Computed values

r2SCAN+rVV10 run on bare RuAl (110) substrate, surface Al atom (bonded to 6 Ru and 3 Al, and to N of the adsorbate; 0.1 Å above the adsorbate-free surface's top heavy atom) beside reacted Sn(NMe2)4 (split into C6H18N3Sn (on Al and Ru) and C2H6N (on Al and Ru)), θ = 1.00 nm⁻² (remark: other products may be lower) finished: smallest bonded Al–Ru distance = 2.50 Å, largest bonded Al–Ru distance = 2.75 Å, smallest bond length d(Al–Al) = 2.94 Å, upper end of the Al–Al bond-length range = 3.01 Å, Al–N(ads) bond length = 1.96 Å